Calculated properties

| Compound | Symmetry | System | Method | Remark | Result |
|---|---|---|---|---|---|
| Ir2CuZn | P4mm | uniaxial [100] strain of -1.5% | vdW-DF2 | - | V/N 15.1 A^3/atom |
| Zn3InAlS6 | R3m | - | rVV10 | - | lowest q = 0 optical phonon frequency ν_opt (minus sign if imaginary) 28.82 cm-1 |
| nickel digermanide (NiGe2) | Pnnm | - | GGA-PBEsol | - | enthalpy of formation -0.20 eV/atom |
| CaSnSe2 | P4/mmm | - | BEEF-vdW | - | V/N 28.2 A^3/atom |
| ordered Rb0.4Li0.6I | C2/m | - | LDA | - | conduction-band effective mass 0.29 m0 |
| MgCd3S2Se2 | Pm | - | SevenNet-0+D3(BJ) (machine-learned potential) | - | V/N 26.2 A^3/atom |
| Pt2RhZn | Pmm2 | - | r²SCAN | - | V/N 14.5 A^3/atom |
| In4AlGaP2As4 | Cm | +0.75% biaxial strain in the (001) plane | PBE0 | doubtful: the k-mesh, or the interpolation on it, may be too coarse | calculated bandgap 1.42 eV |
| AgCu3 | Pmmm | - | r²SCAN | - | e-ph coupling constant 0.155; electron mean free path at 300 K 34.30 nm |
| TaPt | P4/mmm | - | GGA-PBEsol | - | lowest q = 0 optical phonon frequency ν_opt (minus sign if imaginary) 119.2 cm-1 |
| Cu3Y3SeS5 | P31m | - | B3LYP | - | calculated bandgap 2.00 eV |
| HfTeH2 | R3m | - | HSE06 | - | calculated min. direct gap 1.336 eV; hole effective mass m_h* harmonically averaged over directions 0.256 m0 |
| AuAlS2 | I-42d | - | TASK | - | calculated min. direct gap 2.025 eV |
| Fr5HCl4 | I4/m | - | r²SCAN | - | enthalpy of formation -1.77 eV/atom |
| strontium lutetium oxide (SrLu2O4) | Cmcm | - | HSE06 | - | calculated bandgap 4.70 eV |
| K2HfF4BrCl | Cm | - | LDA | doubtful: it includes the strain energy of another functional's geometry | mixing energy relative to K2HfF4Cl2 and K2HfF4Br2 in the C2/m structure -3.243 meV atom⁻¹ |
| YAlPAs | Cc | - | PET-OMat-S (machine-learned potential) | - | VRH shear modulus G 36.85 GPa; Young's modulus (Voigt–Reuss–Hill average) 92.08 GPa; polycrystalline Poisson's ratio ν (Hill average) 0.249; longitudinal wave speed c_L in a polycrystal 5.191 km/s; transverse elastic wave velocity in the polycrystal 2.999 km/s; elastic Debye temperature θ_D 351.2 K |
| B19 VPt | Pmma | - | GGA-PBEsol | doubtful: the average over energy may be far from the value at the Fermi level itself, and can even change the other way | density of states within about 0.2 eV of the Fermi energy 0.953 states/eV per atom |
| K2TiNbO6 | Fm-3m | - | HSE06 | - | density of states within about 0.2 eV of the Fermi energy 0.381 states/eV per atom |
| Zr5TaC2N4 | P-6m2 | - | PET-OMAD-S (machine-learned potential) | - | bulk modulus B 230 GPa |
| In3Sn | Pm-3m | - | HSE06 | doubtful | density of states within about 0.2 eV of the Fermi energy 0.395 states/eV per atom; average Fermi velocity 10.76 10⁵ m/s |
| CuAg | P4/nmm | - | r²SCAN | - | V/N 14.4 A^3/atom |
| B2AsP | P3m1 | 3 + 3 superlattice | r²SCAN | - | volumetric mass density 4.181 g/cm³; mean distance to the closest neighbouring atom 2.001 Å; cell parameter a 3.279 Å; c-axis length 16.31 Å; average bond length from P to its 4 closest atoms 1.996 Å; average bond length from As to its 4 closest atoms 2.042 Å |
| YZrIn | P6_3/mmc | - | WC | doubtful: it includes the strain energy of another functional's geometry | enthalpy of formation -0.28 eV/atom |
| ditungsten boride (W2B) | I4/mcm | (110) plane strained biaxially by -0.75% | GGA-PBEsol | - | density of states within about 0.2 eV of the Fermi energy 0.569 states/eV per atom; energy relative to the unstrained structure 2.651 meV atom⁻¹; mean in-plane normal stress in the tension-positive convention -4.920 GPa |
| TaRhAuMn | I-4m2 | - | r²SCAN | - | density of states within about 0.4 eV of the Fermi energy 0.498 states/eV per atom; maximum zone-centre phonon frequency ω_max of the modelled cell 214.3 cm-1; maximum local spin moment 3.662 μB |
| half-Heusler ZrPdGe | - | - | AM05 | - | conduction-band effective mass 0.68 m0 |
| Hf3Zn2In | P4/mmm | - | LDA | - | density of states within about 0.2 eV of the Fermi energy 0.770 states/eV per atom |
| GaAlBP3 | Imm2 | - | MACE-MPA-0 (machine-learned potential) | - | elastic Debye temperature θ_D 468.4 K |
| CsK3AuCl3 | Pm-3m | - | HSE06 | - | volumetric mass density 3.057 g/cm³; mean distance to the closest neighbouring atom 3.350 Å; cell parameter a 6.699 Å; average bond length from K to its 6 closest atoms 3.350 Å; average bond length from Cs to its 6 closest atoms 3.350 Å |
| CsZnBiF6 | P312 | - | HISS | - | conduction-band effective mass 1.01 m0 |
| Mo2WAl | Fm-3m | - | GGA-PBEsol | - | elastic Debye temperature θ_D 356.2 K |